PBEsol on rescaled r²SCAN geometries run on Mo in Im-3m, Ru-F pair (Ru on Mo's site and F off-centre on a vacant Mo site), 108-site supercell, 2.66 Å apart, on lattice sites 2.73 Å apart, sharing 1 host neighbour, F beside 4 Mo (remark: the same calculation in r2SCAN missed its lab check on indium's pairs in Cu and Ag; may include binding to the vacancy beside F) finished: binding energy (positive for attraction) = 0.338 eV